DFT results

Crystal & Space group & System & Method & Remark & Result & lab value \\
\hline
cubic Li3Sb & - & +2.4% biaxial strain in the (111) plane, other dimensions held & GLLB-SC & - & directionally averaged hole effective mass (harmonic mean) 0.318 mₑ & - \\
ordered MnTe0.5Se0.5 & P3m1, trigonal & spins ferromagnetic & TPSS & - & largest atomic spin magnetic moment 4.410 μB & - \\
ZrPtP2Cl2 & P2/m, monoclinic & - & MACE-MPA-0 (machine-learned potential) & - & volume per atom 20.9 A^3/atom & - \\
InAlSb2 & P-4m2 & -1% uniaxial strain along [100] & PBE & - & me* 0.03 mₑ & - \\
MgCd2ZnS4 & Pm & - & PBEsol & - & static dielectric constant 8.6 & - \\
1T-HfSe2 & P-3m1 & -1.6% biaxial strain in the (0001) plane & PBE+D3(BJ) & - & volume per atom 23.6 A^3/atom & - \\
GaScO3 & R3c, rhombohedral & on the lattice of GaAlO3 & LDA & - & theoretical band gap Eg 5.27 eV & - \\
ordered ZnS0.875Se0.125 & P3m1, trigonal & - & GLLB-SC & - & theoretical band gap Eg 3.11 eV & - \\
NiCuIn2 & P2/m, monoclinic & - & MACE-MPA-0 (machine-learned potential) & - & Voigt–Reuss–Hill shear modulus 38.93 GPa; modulus of elasticity (Hill average) 101.0 GPa; VRH Poisson's ratio 0.297; longitudinal wave velocity of the polycrystalline aggregate 4.118 km s⁻¹; vt (polycrystal) 2.211 km s⁻¹; ΘD (elastic) 278.7 K & - \\
Sc2AlN3 & P-3m1, trigonal & - & GW (G0W0 from LDA) & - & theoretical Eg (direct) 3.080 eV & - \\
ordered Ge0.3125Si0.6875 & Pm, monoclinic & -1% biaxial strain in the (001) plane & PBE & - & directionally averaged hole effective mass (harmonic mean) 0.169 mₑ; strain energy 2.621 meV/atom; average in-plane stress (σxx + σyy)/2 (tensile > 0) -2.011 GPa & - \\
rhombohedral Al4C3 & R-3m, rhombohedral & -1.5% biaxial strain in the (0001) plane & LDA & - & me* 0.34 mₑ & - \\
ordered Sn0.5Si0.5C & R3m, rhombohedral & - & PBEsol+D3 & - & formation energy from the elements 0.44 eV atom⁻¹ & - \\
galena (PbS) & Fm-3m & - & GW (G0W0 from PBE) & - & theoretical band gap Eg 0.67 eV & band gap 0.4 eV (galena) \\
TaWMo2Se8 & Cm & +2.25% uniaxial strain along [001], other dimensions held & r²SCAN+rVV10 & doubtful & DOS near EF (about ±0.4 eV) 0.250 states/eV per atom & - \\
PdCo2RuGe2 & P-6m2, hexagonal & - & PBEsol & - & net magnetization 0.34 Bohr magnetons per atom & - \\
HfWC2 & Pmm2, orthorhombic & - & PBEsol & doubtful: it includes the strain energy of another functional's geometry & formation energy from the elements -0.10 eV atom⁻¹ & - \\
ordered Mg0.5Zn0.5O & Cmmm, orthorhombic & +1.6% biaxial strain in the (001) plane, other dimensions held & PET-OMAD-S (machine-learned potential) & without LO-TO splitting & highest-frequency Γ mode without LO–TO splitting 560 cm⁻¹ & - \\
MoW3S2Se6 & - & free-standing 2D crystal, +3% biaxial strain in its plane & PET-OMat-S (machine-learned potential) & - & strain energy 23.61 meV/atom; mean in-plane 2D stress (positive = tensile) 3.856 N/m & - \\
Ga5AlN4P2 & P3m1, trigonal & - & PET-MAD-S 1.6 (machine-learned potential) & - & formation energy from the elements -0.50 eV atom⁻¹ & - \\
ordered Sn0.125Ge0.125Si0.75 & P-42m, tetragonal & - & PBE & without LO-TO splitting & highest-frequency Γ mode without LO–TO splitting 457 cm⁻¹ & - \\
CdI2 & - & free-standing 2D crystal & PBE & - & E_vac − E_VBM 6.41 eV & - \\
ordered W0.5Mo0.5 & Imma, orthorhombic & +2.4% uniaxial strain along [010] & PBEsol & - & theoretical band gap Eg 0.00 eV & - \\
La2Ag3Cu3Al4 & Amm2 & -0.8% uniaxial strain along [010] & PBE+D3(BJ) & - & theoretical band gap Eg 0.00 eV & - \\